Calculated properties

Mn5Si3-type Mo5Si3 (-2% uniaxial strain parallel to [0001]) was studied in GGA-PBE, where its D(E) averaged from about 0.4 eV below to about 0.4 eV above EF equals 0.809 states/eV per atom, its strain energy equals 6.631 meV/atom and its tension-positive uniaxial stress equals -6.967 GPa.

monoclinic Ir3PdGeSi3 in Pm, no. 6 was studied in GGA-PBEsol, where its calculated density equals 12.00 g/cm^3, its mean nearest-neighbor separation equals 2.414 Å, its a equals 5.498 Å, its lattice parameter b equals 3.421 Å, its unit-cell parameter c equals 6.178 Å and its angle β between the conventional lattice vectors a and c equals 90.63 deg.

Within SevenNet-l3i5 (machine-learned potential), ZnCdTe2 in R3m is found to have an atomic volume of 32.9 Å³/atom.

alpha-NaS (under biaxial strain of -2% in the (0001) plane) was studied in PET-OMAD-S+D3(BJ) (machine-learned potential), where its strain energy equals 4.040 meV/atom and its average in-plane stress (σxx + σyy)/2 (tensile > 0) equals -1.570 GPa.

Within LDA (VWN), tetragonal Au2NaKRb4O2 in P4/mmm, no. 123 (under biaxial strain of -3% in the (001) plane) (remark: doubtful: the gap is so narrow that the bands may be crossed or inverted) is found to have a calculated Eg^dir of 0.225 eV.

TaNb7N8 in Fmm2 was studied in MACE-MPA-0 (machine-learned potential) (remark: without LO-TO splitting), where its highest phonon wavenumber at q = 0 (without LO–TO splitting) equals 597 1/cm.

hexagonal Mn2CO in P-6m2, no. 187 was studied in PBEsol+U (remark: doubtful), where its D(E) averaged from about 0.2 eV below to about 0.2 eV above EF equals 0.127 states/eV per atom and its spin polarization near EF equals 100 %.

monoclinic HfSeTe in P2/m, no. 10 (+2.4% uniaxial strain parallel to [100]) was studied in PBE+D3(BJ), where its atomic volume equals 27.2 Å³/atom.